First-principles data

| formula | symmetry | case | functional | remark | result |
|---|---|---|---|---|---|
| quartz (silica) | P3₂21, #154 | complex of Al on the Si site and F on the O site, charge 0, C1 symmetry, atom: the defect's Al, with 3 O and 1 F as neighbours | PBEsol at r2SCAN's lattice | - | single-atom (Einstein) wavenumber (stiffest axis, with all other atoms held) 637 cm-1 |
| gaseous InH(OH)⁺ | - | singlet, cation of: hydrido(hydroxo)indium | ωB97X-D3(BJ) | - | In-H distance (center to ligand) 1.638 Å; In-O distance 1.881 Å; H-In-O angle 174 degrees |
| hydroxylated m-HfO₂(1̄11) with 2.3 terminal and 2.3 bridging OH groups per nm² | - | band of the bend of OH bonded to two Hf (the highest in wavenumber of 4 such; one mode per cell) at the reacting site after the step O-H* + SiMe3(NMe2) → O-SiMe3* + HNMe2, 1.3 nm² cell | GGA-PBEsol | such values missed their lab check in r2SCAN+rVV10; the product may have lower forms | harmonic wavenumber 1108 cm-1 |
| splitting of adsorbed SiHN(C(CH₃)(NCH₃))(CH₃) into surface-bound SiH and N,N'-dimethylacetamidinate fragments on the (111) face of iridium | - | Me-amd: N,N'-dimethylacetamidinate | r2SCAN+rVV10//rev-vdW-DF2 | not checked against measurements | reaction energy (each species adsorbed separately) -0.31 eV |
| c-boron nitride | - | interstitial H, charge -1, no free-carrier scattering, 1e20 defects/cm³ | PBEsol (partly with r2SCAN force constants) + T-matrix and Boltzmann transport | the same calculation in r2SCAN missed its lab check on dopants that give free carriers; the defect's scattering is probably a little low | reduction of the lattice thermal conductivity at 300 K 50 %; added thermal resistivity at 300 K 1.1 m K/kW |
| (3 NH₂ + 1 NH₃) per 4 top Al atoms on AlN(0001) | - | reaction N-H* + MoF6 → N-MoF5* + HF, 1.00 nm² cell | ωB97M-V//r2SCAN+rVV10 | r2SCAN+rVV10 missed its lab check on barriers; a lower path may exist; a proton moves first, over the path's highest saddle; includes a surface proton's move; other bonds change too; the polar slab has an unscreened field | activation barrier (from the adsorbed state) 0.52 eV |
| gas-phase reaction Ti(NMe2)3(OtBu) → Ti(NMe2)3 + OtBu | - | - | a collision-limit estimate on PBE0-D3(BJ) | not checked against measurements | log10 of an upper bound on the high-pressure rate constant in s⁻¹ (200 °C) -28.3; log10 of an upper bound on the high-pressure rate constant in s⁻¹ (300 °C) -20.0; log10 of an upper bound on the high-pressure rate constant in s⁻¹ (400 °C) -14.1 |
| gaseous Si(NsBu2) | - | name: (di-sec-butylamido)silicon | r2SCAN-D4//ωB97X-D3(BJ) | not checked against measurements | vertical ionization energy 6.19 eV; adiabatic ionization energy 5.87 eV |
| C₂H₆ on Ru(101̄1) | - | - | optB88-vdW//rev-vdW-DF2 | the same calculation in rev-vdW-DF2 missed its lab check | adsorption energy (negative if bound) -0.40 eV; formation energy (against CH4(g) and H2(g)) 0.32 eV |
| a-InGaZnO₄ (6.9 OH/nm²) | - | aniline adsorbed, 1.16 nm² cell | ωB97M-V//r2SCAN+rVV10 | not checked against measurements; one patch of a glass that a learned potential made; the slab has a lower form | molecular adsorption energy (negative if bound) -1.28 eV |
| substrate-free ultrathin film of anatase-type TiO₂ (parent space group I41/amd, (101) orientation, 3 cation layers) | - | bare | r2SCAN+rVV10 | not checked against measurements | mean bond length in cation layer 1 (counted from the surface, mean of both faces) 1.916 Å; mean bond length in cation layer 2 (counted from the surface, mean of both faces) 1.940 Å |
| amorphous oxide with a metal composition of In:Ga:Zn = 5:1:3 | - | O atom (bonded to 3 In; to 3 In and 1 Ga without the defect; 3.22 Å from the defect) at an O vacancy holding two H (charge +2; as one H on metal and a hydroxyl; the missing O was bonded to 3 In and 1 Zn; nearest metals In at 2.1 Å, In at 2.1 Å, In at 2.6 Å, Zn at 2.7 Å and In at 3.6 Å) | HSE06 on r2SCAN geometries | such values missed their lab check; a learned potential made the glass; includes a lasting rearrangement of the glass | quadrupole coupling C_Q of ¹⁷O 2.69 MHz |
| clean (101̄0) surface of GaN | - | Si atom (in C2H6ClSi; bonded to 2 C and Cl, and to N of the surface) of reacted SiMe3Cl (split into C2H6ClSi (on Ga and N) and CH3 (on Ga)), coverage 1.01 per nm² | PBEsol ΔSCF on r2SCAN+rVV10 geometries | its lab check passed, but had no case like this; other products may be lower | core-level Si 2p3/2 binding energy (from the vacuum level of the adsorbate-free surface, calibrated to one measured line) 106.68 eV |
| rocksalt lanthanum monotelluride | Fm3̄m, #225 | r2SCAN structure | r2SCAN with spin–orbit coupling + Boltzmann transport with a constant mean free path | the same calculation in r2SCAN missed its lab check; without dispersion, so weakly bound layers or chains may lie too far apart | apparent carrier density from the size of the mean Hall coefficient at 295 K 1.99 ×10²² cm⁻³; Hall mobility at 295 K per nm of mean free path 2.20 cm²/(V s) |
| hydroxyl-terminated cubic bixbyite In₂O₃(111) carrying 3.4 bridging OH groups per nm², after 1.1 OH groups per nm² were each replaced by one Cl | - | 1.78 nm² cell | r2SCAN+rVV10 | from a provisional projection | mean ICOHP of the intact back bonds to O before the modification (surface In bonded to 1 Cl of the added atoms) -3.42 eV; mean ICOHP of the intact back bonds to O after the modification (surface In bonded to 1 Cl of the added atoms) -3.51 eV |
| amorphous oxide with a metal composition of In:Ga:Zn = 1:3:6 | - | O atom (neighbours Ga at 1.82 Å (which has 4 O), Ga at 1.84 Å (4 O), Zn at 2.12 Å (4 O); 2.24 Å from the defect) at an O vacancy (charge +2; the missing O was bonded to 1 Ga and 3 Zn; nearest metals Zn at 1.9 Å, Zn at 2.4 Å, Ga at 2.8 Å, Zn at 3.0 Å and Zn at 3.1 Å), 1 eV broadening, energy scale calibrated to ZnO's measured peak | r2SCAN with half a core hole | not checked against measurements; a learned potential made the glass | peak cross-section of the O K-edge absorption (1st of 2 peaks) 0.97 Mb; peak cross-section of the O K-edge absorption (2nd of 2 peaks) 1.17 Mb |
| clean (110) surface of tungsten | - | reaction Hf(NEtMe)4 → Hf(NEtMe)3* + NEtMe* (Hf(NEtMe)4 = tetrakis(ethylmethylamido)hafnium) at a full inhibitor layer of ethanol (bound by EtOH → C2H5O* + ½ H2; 6.7 per nm²), less one molecule per cell,, 1.48 nm² cell, gas at 10 Pa | transition-state theory on r2SCAN+rVV10 | not checked against measurements; a higher saddle may lie on the way; from a constrained structure, not a true saddle; the reference layer relaxed to a lower form; with estimated vibrations | log10 of the prefactor of the reaction from the adsorbed state in s⁻¹ (250 °C) 9.6; log10 of the rate constant of the reaction from the adsorbed state in s⁻¹ (250 °C) -23.6 |
| a-Al₂O₃ (7.2 OH/nm²) | - | Mo(CO)6 adsorbed on a full inhibitor layer of acetic acid (bound by AcOH + OH* → C2H3O2* + H2O; 5.4 per nm²), less one molecule per cell,, 1.11 nm² cell, gas at 10 Pa | transition-state theory on r2SCAN+rVV10 | not checked against measurements; one patch of a glass that a learned potential made; the reference layer relaxed to a lower form; the slab has a lower form; with estimated vibrations | log10 of the equilibrium fractional coverage by the intact molecule, ignoring reactions (250 °C) -6.2 |
| ZnS (zinc sulfide) | F4̄3m, #216 | 1/2[11̄0](111) slip, in the shuffle set, under 3% compressive strain along the plane's normal, counting the work against that constant stress | r²SCAN | not checked against measurements | unstable stacking fault energy (also relaxed sideways) 802 mJ/m²; fraction of the slip at the energy's maximum (also relaxed sideways) 0.5 |
| beta-Ga2O3 | C2/m | W on Ga's site, on the Ga site with 6 O neighbours at a mean 2.00 Å, net spin 1 μB at charge +2 and 2 μB at charge +1 | HSE06 + one-dimensional multiphonon theory | the carrier changes its orbital on the way; from an extrapolated curve; other routes probably dominate; such values missed their lab check badly, and real capture can be far faster | direct multiphonon capture cross-section at 300 K (electron capture at charge +2) 1.8e-15 cm²; direct multiphonon capture cross-section at 150 K (electron capture at charge +2) 3.6e-15 cm²; direct multiphonon capture cross-section at 450 K (electron capture at charge +2) 1.1e-15 cm²; direct multiphonon capture coefficient at 300 K (electron capture at charge +2) 4e-08 cm³/s; activation energy of the capture cross-section near 300 K (electron capture at charge +2) -0.03 eV |
| reaction 3 Rh(C2H4)2Cp(g) + 8 SiH3Cl(g) → Rh3Si4(s) + 3 CpH(g) + 4 SiCl2(g) + 6 C2H4(g) + 21/2 H2(g) | - | - | r2SCAN+rVV10//rev-vdW-DF2 | this method missed its lab check, putting depositions too far uphill | electronic reaction energy 2.21 eV; reaction free energy with each gas at 1 bar (200 °C) -6.32 eV; reaction free energy with each gas at 1 bar (300 °C) -7.95 eV; reaction free energy with each gas at 1 bar (400 °C) -9.58 eV |
| V_O defect in amorphous In-Ga-Zn oxide, In/Ga/Zn = 10/1/1 | - | 177-atom sample no. 4, Fermi level at the conduction band minimum, against ½O2 | HSE06 | a learned potential made the glass; not checked against measurements | formation energy at the most stable site (charge +2) 1.07 eV |
| gaseous SiEtF | - | name: ethylfluorosilicon | ωB97M-V//ωB97X-D3(BJ) | - | ground-state spin multiplicity 1 |
| first intermediate in the aqueous cleavage of the Si-N bond of SiF2-NH in the ring SiF2NH(SiH2NH)2 (a cluster model of silicon nitride) by OH⁻ | - | 3 further explicit waters, etchant at 1 mol/L, associative path; at this point: adduct | B3LYP-D4/C-PCM | - | Si-N distance (bond to the leaving group) 1.742 Å; Si-O distance (new bond) 1.687 Å; angle between the new bond and the bond to the leaving group 123 degrees |